Calculated properties

According to r2SCAN ΔSCF on r2SCAN+rVV10 geometries, a surface Mo atom (bonded to 10 Mo, and to Cl of the adsorbate; level with the adsorbate-free surface's top heavy atom; one of 2 alike) beside intact adsorbed AlCl3 on adsorbate-free Mo(110) (surface coverage 0.89 nm⁻²) (remark: its lab check passed, but had no case like this; at best metastable, as a reacted form is lower) has a Mo 3d5/2 core-electron binding energy (CEBE) from EF on a scale anchored to one measured line of 227.75 eV, a binding energy offset of the molybdenum 3d5/2 photoemission peak from the substrate's own peak of -0.15 eV, a Mo 3d5/2 CLS in the initial-state approximation, relative to the substrate peak of -0.01 eV and a Mo 3d5/2 core-level shift from the substrate line (final-state part only) of -0.14 eV.